InGaZnO4 with an amorphous structure, H atom (of a hydroxyl; nearest O at 0.976 and 2.19 Å; its O has Ga at 1.95 Å (which has 4 O), Ga at 1.95 Å (5 O)) at interstitial H (charge -1; as a hydroxyl; nearest metals Ga at 2.4 Å, Ga at 2.5 Å, Zn at 2.8 Å, Ga at 2.9 Å and Ga at 3.1 Å) by LAK on r²SCAN geometries (remark: such values missed their lab check, which had only other elements; a learned potential made the glass; metals trap two of the electrons, and in HSE06 such forms are almost never as stable as charge +1) → C_Q (e²qQ/h) of ²H 0.266 MHz, EFG tensor asymmetry 0.09
amorphous In-Ga oxide (In:Ga = 1:1), H atom (of a hydroxyl; nearest O at 0.980 and 2.03 Å; its O has In at 2.17 Å (which has 5 O), In at 2.34 Å (6 O), In at 2.59 Å (7 O)) at interstitial H (charge +1; as a hydroxyl; nearest metals In at 2.7 Å, In at 2.7 Å, In at 2.9 Å, Ga at 2.9 Å and In at 3.0 Å) by LAK on r²SCAN geometries (remark: such values missed their lab check, which had only other elements; a learned potential made the glass) → C_Q (e²qQ/h) of ²H 0.251 MHz, EFG tensor asymmetry 0.05